formula, symmetry, theory, result
Zn2TiON2, Cmc21, r2SCAN, field gradient Vzz (Zn) 10.7 ×10²¹ V/m²; field gradient's asymmetry (Zn) 0.06; quadrupole coupling size (Zn) 31.5 MHz; highest NQR line (Zn) 9.45 MHz; field gradient Vzz (Ti) -3.56 ×10²¹ V/m²; field gradient's asymmetry (Ti) 0.62
FeIn2TeSe3, P1, r2SCAN+rVV10, field gradient Vzz (Fe) 14.8 ×10²¹ V/m²; field gradient's asymmetry (Fe) 0.58; field gradient Vzz (Te) -29.9 ×10²¹ V/m²; field gradient's asymmetry (Te) 0.43
TlTaBr6, C2/c, r2SCAN+rVV10, field gradient Vzz (Tl) 4.71 ×10²¹ V/m²; field gradient's asymmetry (Tl) 0.21; field gradient Vzz (Ta) -4.78 ×10²¹ V/m²; field gradient's asymmetry (Ta) 0.60; quadrupole coupling size (Ta) 366 MHz; highest NQR line (Ta) 75.6 MHz
C12H22CoO6, P-1, r2SCAN+rVV10, field gradient Vzz (Co) 12.2 ×10²¹ V/m²; field gradient's asymmetry (Co) 0.67; quadrupole coupling size (Co) 124 MHz; highest NQR line (Co) 25.3 MHz
YPdPtAu, Pmmm, r2SCAN, field gradient Vzz (Y) -2.62 ×10²¹ V/m²; field gradient's asymmetry (Y) 0.74; field gradient Vzz (Pd) -8.67 ×10²¹ V/m²; field gradient's asymmetry (Pd) 0.19; quadrupole coupling size (Pd) 138 MHz; highest NQR line (Pd) 41.2 MHz
La(SO4)Br, C2/m, r2SCAN, field gradient Vzz (La) -4.10 ×10²¹ V/m²; field gradient's asymmetry (La) 0.93; quadrupole coupling size (La) 20.4 MHz; highest NQR line (La) 3.97 MHz; field gradient Vzz (S) -1.92 ×10²¹ V/m²; field gradient's asymmetry (S) 0.93
Nb3Rh3Pd2, Pmmm, r2SCAN, field gradient Vzz (Pd) 3.75 ×10²¹ V/m²; field gradient's asymmetry (Pd) 0.82; quadrupole coupling size (Pd) 59.8 MHz; highest NQR line (Pd) 16.3 MHz
Y4Ga2Si5, P2/m, r2SCAN, field gradient Vzz (Ga) 1.78 ×10²¹ V/m²; field gradient's asymmetry (Ga) 0.29; quadrupole coupling size (Ga) 7.36 MHz; highest NQR line (Ga) 3.73 MHz
ErCo6Ge6, P6/mmm, r2SCAN, field gradient Vzz (Co) -1.97 ×10²¹ V/m²; field gradient's asymmetry (Co) 0.31; quadrupole coupling size (Co) 20.0 MHz; highest NQR line (Co) 4.25 MHz
W8Fe, I4/mmm, r2SCAN, field gradient Vzz (Fe) -0.66 ×10²¹ V/m²; field gradient's asymmetry (Fe) 0.00
MgNiP, Pnma, r2SCAN, field gradient Vzz (Mg) -0.41 ×10²¹ V/m²; field gradient's asymmetry (Mg) 0.40; quadrupole coupling size (Mg) 1.99 MHz; highest NQR line (Mg) 0.579 MHz; field gradient Vzz (Ni) 3.25 ×10²¹ V/m²; field gradient's asymmetry (Ni) 0.21
Gd2Sc2Ge2O, I4/mmm, r2SCAN, field gradient Vzz (Gd) 2.39 ×10²¹ V/m²; field gradient's asymmetry (Gd) 0.00; quadrupole coupling size (Gd) 73.3 MHz; highest NQR line (Gd) 36.7 MHz; field gradient Vzz (Sc) -3.72 ×10²¹ V/m²; field gradient's asymmetry (Sc) 0.13